[PBEsol on HSE06 geometries] amorphous HfO2/amorphous In3GaZn2O8 heterostructure, O vacancy (charge +2; 0.4 Å into the amorphous HfO2 from the interface; nearest its centre are Zn at 2.0 Å, O at 2.3 Å and In at 2.3 Å) in a stack (remark: atoms' shifts narrowly missed their lab check; one small model of the interface; includes a wider rearrangement of the stack; atoms move off their sites): initial-state contribution to the defect-induced Zn 2p binding-energy shift of an atom 2.0 Å from the defect's center = 0.48 eV, initial-state contribution to the defect-induced O 1s binding-energy shift of an atom 2.3 Å from the defect's center = 0.57 eV, initial-state contribution to the defect-induced In 3d binding-energy shift of an atom 2.3 Å from the defect's center = 0.41 eV, initial-state contribution to the defect-induced O 1s binding-energy shift of an atom 2.5 Å from the defect's center = 0.32 eV, initial-state contribution to the defect-induced Hf 4f binding-energy shift of an atom 2.6 Å from the defect's center = 0.08 eV, initial-state contribution to the defect-induced O 1s binding-energy shift of an atom 2.6 Å from the defect's center = 0.19 eV
[PBEsol on HSE06 geometries] amorphous HfO2/amorphous InGaZn4O7 heterostructure, O vacancy (charge 0; 2.0 Å into the amorphous InGaZn4O7 from the interface; nearest its centre are Zn at 1.6 Å, Ga at 2.0 Å and Zn at 2.0 Å) in a stack (remark: atoms' shifts narrowly missed their lab check; one small model of the interface; includes a wider rearrangement of the stack; atoms move off their sites): initial-state contribution to the defect-induced Zn 2p binding-energy shift of an atom 1.6 Å from the defect's center = 0.87 eV, initial-state contribution to the defect-induced Ga 2p binding-energy shift of an atom 2.0 Å from the defect's center = 0.12 eV, initial-state contribution to the defect-induced Zn 2p binding-energy shift of an atom 2.0 Å from the defect's center = 0.57 eV, initial-state contribution to the defect-induced O 1s binding-energy shift of an atom 2.4 Å from the defect's center = 0.40 eV, initial-state contribution to the defect-induced O 1s binding-energy shift of an atom 2.5 Å from the defect's center = 0.31 eV, initial-state contribution to the defect-induced O 1s binding-energy shift of an atom 2.7 Å from the defect's center = 0.45 eV